First-principles data

We ran DFT-PBEsol on a neutral Pb-on-Sn antisite (next to 6 Te) in Sn2PbSeTe2 [P3m1] (24-atom cell) and found that its average displacement of first-nearest-neighbor atoms away from the defect site is 0.043 angstrom and its maximum host-atom displacement is 0.063 angstrom.
We ran DFT-PBE on neutral In$_{\mathrm{Cd}}$ in CdInAlO$_4$ [R3m] (28-atom cell) and found that its average displacement of first-nearest-neighbor atoms away from the defect site is -0.073 angstrom and its maximum host-atom displacement is 0.119 angstrom.
When neutral V$_{\mathrm{N}}$ (site 4 of 4) in α-silicon nitride [P31c] (28-atom cell) is calculated with DFT (LDA), the average displacement of first-nearest-neighbor atoms away from the defect site is -0.086 angstrom and the maximum host-atom displacement is 0.086 angstrom.
When a neutral Sc vacancy in GaSc3N4 [P-43m] (32-atom cell) is calculated with DFT-PBEsol, the average displacement of first-nearest-neighbor atoms away from the defect site is 0.251 angstrom and the maximum host-atom displacement is 0.278 angstrom.
When a neutral Ga vacancy in zinc-blende GaSb [F-43m] (32-atom cell) is calculated with DFT-PBEsol, the average displacement of first-nearest-neighbor atoms away from the defect site is -0.404 angstrom and the maximum host-atom displacement is 0.404 angstrom.
When neutral V$_{\mathrm{Al}}$ (next to 8 Al and 4 Nb) in TaNbAl$_6$ [P4/mmm] (32-atom cell) is calculated with DFT-PBE, the average displacement of first-nearest-neighbor atoms away from the defect site is -0.026 angstrom and the maximum host-atom displacement is 0.062 angstrom.
When neutral V$_{\mathrm{Sn}}$ in cubic barium stannate [Pm$\bar{3}$m] (35-atom cell) is calculated with DFT-PBEsol, the average displacement of first-nearest-neighbor atoms away from the defect site is 0.119 angstrom and the maximum host-atom displacement is 0.202 angstrom.
We ran PBE+D3(BJ) on a neutral Zr vacancy in HfZrS4 [P-3m1] (36-atom cell) and found that its average displacement of first-nearest-neighbor atoms away from the defect site is -0.264 angstrom and its maximum host-atom displacement is 1.034 angstrom.
When a neutral Ag-on-As antisite in BaAg2As2 [I4/mmm] (25-atom cell) is calculated with DFT-PBE, the average displacement of first-nearest-neighbor atoms away from the defect site is -0.020 angstrom and the maximum host-atom displacement is 0.095 angstrom.
We ran DFT-PBE on a neutral S vacancy in Sn4SSeTe2 [P2/m] (under -1.5% of biaxial strain in the (001) plane (on the ordered crystal's own axes), 32-atom cell) and found that its average displacement of first-nearest-neighbor atoms away from the defect site is -0.057 angstrom and its maximum host-atom displacement is 0.088 angstrom.
We ran DFT-PBEsol on neutral Co$_{\mathrm{Al}}$ in cobalt aluminide (CoAl) [C2/m] (36-atom cell) and found that its average displacement of first-nearest-neighbor atoms away from the defect site is -0.026 angstrom and its maximum host-atom displacement is 0.047 angstrom.
When neutral Al$_{\mathrm{Ga}}$ in La$_2$GaAlO$_6$ [C2/m] (40-atom cell) is calculated with DFT (LDA), the average displacement of first-nearest-neighbor atoms away from the defect site is -0.047 angstrom and the maximum host-atom displacement is 0.058 angstrom.
When neutral V$_{\mathrm{Sn}}$ in Sn$_3$SSe$_5$ [P31m] (27-atom cell) is calculated with r²SCAN+D3(BJ) (remark: doubtful: the cell, or its vacuum, may be too small for this result), the average displacement of first-nearest-neighbor atoms away from the defect site is 0.157 angstrom and the maximum host-atom displacement is 0.975 angstrom.
We ran DFT-PBE on a neutral Ge vacancy (site 1 of 3) in SnGe3Si8 [P3m1] (36-atom cell) and found that its average displacement of first-nearest-neighbor atoms away from the defect site is -0.313 angstrom and its maximum host-atom displacement is 0.338 angstrom.
We ran DFT-PBE on neutral Sc$_{\mathrm{Ga}}$ in Sc$_2$Ta$_2$GaAs [F222] (36-atom cell) and found that its average displacement of first-nearest-neighbor atoms away from the defect site is 0.065 angstrom and its maximum host-atom displacement is 0.091 angstrom.
We ran PBE+D3(BJ) on neutral V$_{\mathrm{Se}}$ (site 1 of 3) in Ga$_4$Se$_3$S [P3m1] (32-atom cell) and found that its average displacement of first-nearest-neighbor atoms away from the defect site is -0.216 angstrom and its maximum host-atom displacement is 0.224 angstrom.
When neutral Zn$_{\mathrm{Mg}}$ (site 2 of 2) in Mg$_2$Zn$_3$S$_5$ [Cm] (30-atom cell) is calculated with DFT-PBEsol, the average displacement of first-nearest-neighbor atoms away from the defect site is -0.087 angstrom and the maximum host-atom displacement is 0.091 angstrom.
We ran DFT-r2SCAN on neutral V$_{\mathrm{Al}}$ (site 5 of 5) in NbMoAl$_{10}$ [P312] (36-atom cell) and found that its average displacement of first-nearest-neighbor atoms away from the defect site is -0.007 angstrom and its maximum host-atom displacement is 0.108 angstrom.
When neutral V$_{\mathrm{Sc}}$ in YSc$_2$N$_3$ [P$\bar{3}$m1] (24-atom cell) is calculated with DFT-PBEsol, the average displacement of first-nearest-neighbor atoms away from the defect site is 0.146 angstrom and the maximum host-atom displacement is 0.154 angstrom.
When neutral V$_{\mathrm{Mo}}$ (site 2 of 2) in TaMo$_3$N$_4$ [P$\bar{6}$m2] (32-atom cell) is calculated with DFT-PBEsol, the average displacement of first-nearest-neighbor atoms away from the defect site is 0.021 angstrom and the maximum host-atom displacement is 0.096 angstrom.
When a neutral C-on-Ge antisite in Si3CGe2 [I-4m2] (30-atom cell) is calculated with DFT-PBEsol, the average displacement of first-nearest-neighbor atoms away from the defect site is -0.355 angstrom and the maximum host-atom displacement is 0.430 angstrom.
When neutral V$_{\mathrm{Sn}}$ in Zr$_5$CuSn$_3$ [P6$_3$/mcm] (36-atom cell) is calculated with DFT-PBE, the average displacement of first-nearest-neighbor atoms away from the defect site is -0.070 angstrom and the maximum host-atom displacement is 0.230 angstrom.
When neutral V$_{\mathrm{Br}}$ in Cs$_5$Cl$_3$Br$_2$ [Cmmm] (30-atom cell) is calculated with DFT-PBEsol, the average displacement of first-nearest-neighbor atoms away from the defect site is -0.010 angstrom and the maximum host-atom displacement is 0.019 angstrom.
We ran DFT-r2SCAN on neutral V$_{\mathrm{Cu}}$ in NbRuCuAl [Pmmm] (32-atom cell) and found that its average displacement of first-nearest-neighbor atoms away from the defect site is -0.052 angstrom and its maximum host-atom displacement is 0.082 angstrom.